alpha-aluminum oxide (#167), nitrogen at an interstitial site, charge +2, spin 1/2, about C1 symmetry, nucleus: Al with 6 O at 1.84 to 2.03 Å, 2.6 Å from the atom with the most spin; r2SCAN on HSE06 geometries (remark: a lower, rearranged state exists; the isotropic part lacks core polarization); isotropic ²⁷Al hyperfine coupling a: 19.0 MHz; axial ²⁷Al hyperfine coupling b (A∥ = a + 2b): 1.79 MHz
2H-aluminum nitride, arsenic-on-aluminum substitution, charge -3, spin 1/2, about C1 symmetry, nucleus: Al with 4 N at 1.84 to 1.92 Å, 2.73 Å from the atom with the most spin; DD-PBE0 on HSE06 geometries (remark: this charge is never the stable one; the isotropic part lacks core polarization); isotropic ²⁷Al hyperfine coupling a: -8.43 MHz; axial ²⁷Al hyperfine coupling b (A∥ = a + 2b): 1.30 MHz